CsIO3 (R3m, No. 160), at the lattice parameters of RbIO3; HSE06; average distance from the Cs site to its 12 nearest neighbors 3.258 Å